Simulation summary

Crystal & Method & Result \\
\hline
GaN(101̄0) [P6₃mc] on a ScAlN₂(010) [Pmc2₁] [wurtzite (10-10)] substrate & r2SCAN+rVV10 & work of separation (WoS) 3.93 J/m^2; minimum interfacial distance 1.99 Å; interface dipole 2.36 eV \\
P21/m ZrS3(001) on Ia-3 In2O3(110) & r2SCAN+rVV10 & work of separation (WoS) 0.520 J/m^2; minimum interfacial distance 2.81 Å; interface dipole -0.770 eV \\
GaAs(111)B [F4̄3m] on a SrIn₂P₂(0001) [P6₃/mmc] substrate & r2SCAN+rVV10 & work of separation (WoS) 1.60 J/m^2; minimum interfacial distance 2.57 Å; interface dipole 0.969 eV \\
Pd(100) [Fm3̄m] on a TiRu(100) [Pm3̄m] substrate & r2SCAN+rVV10 & work of separation (WoS) 5.26 J/m^2; minimum interfacial distance 2.39 Å; contact potential difference Φ(Pd) − Φ(TiRu) 1.13 eV \\